[DFT-r2SCAN] Na3MgVO5 [C2/m, no. 12]: ρ = 3.55 g/cm^3, energy relative to competing phases = 149 meV atom⁻¹, cohesion energy = 4.70 eV atom⁻¹
[DFT-r2SCAN] KLaNb2O7 [Amm2, no. 38]: ρ = 4.73 g/cm^3, energy relative to competing phases = 46 meV atom⁻¹, cohesion energy = 6.50 eV atom⁻¹
[DFT-r2SCAN] Tb2ThC2F2 [R-3m, no. 166]: ρ = 8.90 g/cm^3, energy relative to competing phases = 22 meV atom⁻¹
[DFT-r2SCAN] CeRhGe3 [I4mm, no. 107]: ρ = 7.85 g/cm^3, energy relative to competing phases = -40 meV atom⁻¹, cohesion energy = 4.97 eV atom⁻¹, total density of states (TDOS) at E_F = 0.33 per eV per atom